ordered Cs1.5Na0.5MoO4 in P-3m1, No. 164 was studied in MGGAC (remark: doubtful), where its directionally averaged hole effective mass (harmonic mean) equals 4.927 m0. CrCdGaF6 in P312, No. 149 was studied in r²SCAN+rVV10, where its volume equals 15 Å^3/atom. Within r²SCAN, ordered Sn0.25Si0.75 in Imm2, No. 44 (under uniaxial strain of -1.6% in the [001] direction) (remark: without LO-TO splitting) is found to have a maximum zone-center phonon frequency (no LO-TO splitting) of 472 1/cm. TaWV2S8 in Pmm2, No. 25 was studied in r²SCAN+D3(BJ), where its lattice constant a equals 3.216 Å, its cell parameter along the b axis equals 12.15 Å, its cell length c equals 5.575 Å, its mass density equals 5.514 g cm⁻³, its mean nearest-neighbour distance equals 2.383 Å and its minimum first-shell distance around V equals 2.357 Å. Within LDA, ordered Mg0.25Cd0.25Hg0.25Zn0.25Te in Pm, No. 6 (remark: doubtful: it includes the strain energy of another functional's geometry) is found to have an energy relative to the composition-weighted average of MgCd2ZnTe4 and MgHg2ZnTe4 in their Pmm2 forms of 0.348 meV atom⁻¹. Cs3K2AuSb2 in R-3m, No. 166 (biaxial ε∥ = -1.2%, (0001) plane) was studied in HSE06, where its calculated Eg^dir equals 2.060 eV. Within r²SCAN+D3(BJ), NbSO in Pm, No. 6 is found to have an average DOS within approximately ±0.4 eV of the Fermi level of 0.426 states/eV per atom and a maximum zone-centre vibrational frequency of the computational cell of 568.0 1/cm. Zn2BiS in R-3m, No. 166 was studied in AM05, where its lowest zone-center optical phonon frequency (negative if imaginary) equals 69.56 1/cm. YCuGa5 in P4/mmm, No. 123 was studied in MS2, where its calculated bandgap energy equals 0.0 eV. Within optB88-vdW, SrCu3Si2 in P6/mmm is found to have a formation energy per atom of -0.1 eV/atom. Within HISS+SOC, Pt3Al in Pm-3m is found to have an average DOS within approximately ±0.2 eV of the Fermi level of 0.473 states/eV per atom and a ⟨vF⟩ of 4.253 10⁵ m/s. MgSbTe2Br in C2/m, No. 12 was studied in TASK, where its effective mass of electrons equals 0.33 m0.